ωB97M-V/SMD//B3LYP-D4 predicts that aqueous-phase Si–O bond scission by HF + H$_{3}$O⁺ in the SiO$_{2}$ model cluster Si(OH)$_{2}$F-OSi(OH)$_{3}$ (with 3 extra water molecules treated explicitly, 1 mol L⁻¹ preassembled etchant, via an associative pathway) (remark: this method missed its lab check) has a gas-phase electronic part of the Gibbs energy barrier at 25 °C of -75.3 kJ/mol, a continuum solvation part of the Gibbs energy barrier at 25 °C of 37.8 kJ/mol, a zero-point part of the Gibbs energy barrier at 25 °C of 16.6 kJ/mol, a thermal enthalpy part of the Gibbs energy barrier at 25 °C of -4.4 kJ/mol and an entropic (-TΔS) part of the Gibbs energy barrier at 25 °C of 64.7 kJ/mol. r2SCAN+rVV10 gives the ligand transfer F* + BBr3 → Br* + BFBr2, which hands Br to a top Hf atom (originally bonded to 5 F and 3 O) on m-HfO$_{2}$($\bar{1}$11) fluorinated to 18.3 F per nm² (simulation cell with a 1.31 nm² cross-section parallel to the surface) (remark: this method missed its lab check on barriers; a lower path may exist; a surface atom is also pulled from its site; the product has a lower form; the starting site has a lower form; the surface is metastable, as it has a lower form) an overall barrier (largest rise from any state to a later one, desorption included) of 0.90 eV. HSE06 ΔSCF predicts that the mean line of the regular Si atoms inside the amorphous SiO2 in a stack of amorphous SiO$_{2}$ capped with amorphous Al$_{2}$O$_{3}$ (remark: one small model of the interface) has a core-level Si 2p binding energy (from the valence band maximum of amorphous Al2O3, calibrated to one measured line) of 100.19 eV. r2SCAN + Boltzmann transport with a constant mean free path predicts that α-Ta$_{5}$Si$_{3}$ (I4/mcm) (crystal structure from r2SCAN) (remark: not checked against measurements) has a transverse orbital magnetoresistance Δρ/ρ (averaged over three axes, with field times mean free path at 100 T nm) of 3.6 %, a transverse orbital magnetoresistance Δρ/ρ (averaged over three axes, with field times mean free path at 1000 T nm) of 65 %, a longitudinal orbital magnetoresistance Δρ/ρ (averaged over three axes, with field times mean free path at 100 T nm) of 2.0 % and a longitudinal orbital magnetoresistance Δρ/ρ (averaged over three axes, with field times mean free path at 1000 T nm) of 28 %. r2SCAN predicts that an O atom (neighbours Ga at 1.86 Å (which has 4 O), Ga at 1.91 Å (4 O), Zn at 1.98 Å (4 O), Ga at 2.29 Å (6 O); 3.93 Å from the defect) at interstitial H (charge -1; as H on metal; nearest metals In at 1.7 Å, Zn at 1.9 Å, Ga at 2.3 Å, Ga at 2.9 Å and In at 3.3 Å) in a-In–Ga–Zn–O with cation ratio In:Ga:Zn = 1:3:2 (remark: such values missed their lab check; a learned potential made the glass; usually not the lowest form at this charge) has a quadrupole coupling C_Q of ¹⁷O of 3.41 MHz and a field-gradient asymmetry η of 0.30. r2SCAN predicts that an O atom (bonded to 1 In, 2 Ga and 1 Zn; to 1 In and 2 Ga without the defect; 2.78 Å from the defect) at an O vacancy (charge +2; the missing O was bonded to 2 In, 1 Ga and 1 Zn; nearest metals Ga at 1.7 Å, Zn at 2.1 Å, In at 2.4 Å, In at 2.5 Å and In at 3.5 Å) in a-In–Ga–Zn–O with cation ratio In:Ga:Zn = 2:3:1 (remark: not checked against measurements; a learned potential made the glass; includes a lasting rearrangement of the glass; without the cell's charged background, about 0.2 eV higher per unit of positive charge; with the core hole its sign may differ) has an initial-state O 1s binding-energy shift (relative to its element's mean in the defect-free film) of 0.09 eV and an initial-state O 1s binding-energy shift (relative to the same atom without the defect) of 0.13 eV. PBEsol predicts that the titanium tin antimonide TiSnSb (Fddd) (relaxed using the r2SCAN functional, a the shortest axis and c the longest) has a mean Fermi velocity of 4.22 ×10⁵ m/s. unimolecular rate theory on ωB97M-V//PBE0-D3(BJ) predicts that gaseous HF (partial pressure 10 Pa in 100 Pa of N$_{2}$) (remark: this method missed its lab check on main-group rates) has a log10 of an upper bound on the total one-step unimolecular decomposition rate in s⁻¹ (100 °C) of -71.0, a log10 of an upper bound on the total one-step unimolecular decomposition rate in s⁻¹ (200 °C) of -54.6, a log10 of an upper bound on the total one-step unimolecular decomposition rate in s⁻¹ (300 °C) of -43.9 and a log10 of an upper bound on the total one-step unimolecular decomposition rate in s⁻¹ (400 °C) of -36.3.